DFT results

Cl6PaRb [R-3m]
functional: r²SCAN+rVV10
Rb 4p orbital occupancy per atom: 6.0
occupied Rb 4p band center relative to the valence band maximum: -8.86 eV
Pa 6d orbital occupancy per atom: 2.5
Pa 5f orbital occupancy per atom: 1.6
occupied Pa 5f band center relative to the valence band maximum: -1.27 eV
Cl 3p orbital occupancy per atom: 5.3

Ge10La7Li8 [Cmmm]
functional: r²SCAN
Ge 4p orbital occupancy per atom: 3.2
DOS-weighted average of E − EF over occupied Ge 4p states: -1.73 eV